| Formula | Case | Functional | Remark | Result |
|---|---|---|---|---|
| pristine aluminum (111) substrate | Cl atom (bonded to 2 Al of the surface; one of 2 alike) of the adsorbed product of the step WCl4* → WCl3* + Cl* (earlier: WCl5 dissociates at its bond to Cl), coverage 0.91 per nm² | RPBE ΔSCF on r²SCAN+rVV10 geometries | its lab check passed, but had no case like this; the product may have lower forms | core-level Cl 2p3/2 binding energy (from the Fermi level, calibrated to one measured line) 199.08 eV |
| Pt(111), with a quarter layer of O in fcc hollows (2×2) | C atom (in C10H9Ru; bonded to H, 2 C and Ru; one of 9 alike) of the adsorbed product of the step RuCp2 → C10H9Ru* + H* (RuCp2 dissociates at a C-H bond of a ring), coverage 0.94 per nm² | PBEsol ΔSCF on r²SCAN+rVV10 geometries | not checked against measurements; the program warned about the relaxation's electronic state; the product may have lower forms | core-level C 1s binding-energy shift (relative to C bonded to H, 2 C and Ru in gaseous RuCp2, after adding the adsorbate-free surface's work function) 0.58 eV |
| single Pb atom adsorbed on monolayer MoTe<sub>2</sub> | - | transition-state theory on HSE06//r²SCAN+rVV10 | the same calculation in r2SCAN+rVV10 missed its lab check on barriers; the prefactor is assumed, and may be tenfold off; only a scale, as the barrier is under 3 kT | rate per path of hopping in the easiest direction (100 °C) 4.3e+11 s⁻¹; rate per path of hopping in the easiest direction (250 °C) 1.4e+12 s⁻¹; rate per path of hopping in the easiest direction (400 °C) 2.8e+12 s⁻¹ |
| amorphous InGaZnO<sub>4</sub> surface carrying 6.9 × 10¹⁴ OH/cm² | band of the bend of OH bonded to two Zn (mixed with the bend of OH bonded to Ga; the higher in wavenumber of 2 such; one mode per cell) at the reacting site before the step O-H* + O-SiH3* → (O)2SiH2* + H2 (earlier: SiH3(NiPr2) binds at O-H and loses NiPr2 as HNiPr2), 1.2 nm² cell | r²SCAN+rVV10 | such values missed their lab check in r2SCAN+rVV10; one small patch, and a learned potential made the glass | harmonic wavenumber 856 cm-1 |